Simulation summary

- InCu2Mg2Sc5 (P4/mbm, No. 127): DFT (r2SCAN) average Sc Bader charge 1.33 e, average Mg Bader charge 0.60 e, average Cu Bader charge -2.82 e, average In Bader charge -2.23 e
- Ru2NaRbO8 (P2/c, No. 13): DFT (r2SCAN) number of 4p electrons per rubidium atom in filled states 6.0, centroid of the occupied Rb 4p PDOS (E_VBM = 0) -10.03 eV, number of 4d electrons per ruthenium atom in filled states 5.2, centroid of the occupied Ru 4d PDOS (E_VBM = 0) -6.83 eV, number of 2p electrons per oxygen atom in filled states 4.7, centroid of the occupied O 2p PDOS (E_VBM = 0) -4.09 eV
- Pt4Ca2LiGe3 (P-4m2, No. 115): DFT (r2SCAN) mean Li Bader volume 3.2 Å3, mean Ca Bader volume 13.4 Å3, mean Pt Bader volume 25.5 Å3, mean Ge Bader volume 16.9 Å3
- Tl3KBr6 (P21/c, No. 14): r2SCAN+rVV10 average K Bader charge 0.84 e, average Tl Bader charge 0.86 e, average Br Bader charge -0.57 e